Simulation summary

| formula | space group | case | functional | nearest-neighbour Nb–S distance, charge state 0 [Å] | distance of the Nb atom from the lattice site, charge 0 [Å] | nearest-neighbour Nb–S distance, charge state -1 [Å] | distance of the Nb atom from the lattice site, charge -1 [Å] |
|---|---|---|---|---|---|---|---|
| ordered ZnSe₀.₂₅S₀.₇₅ | P4̄3m, no. 215 | Nb-for-Zn substitution, chemically ordered alloy | DD-RSH-CAM | 2.40 | 0.35 | 2.46 | 0.51 |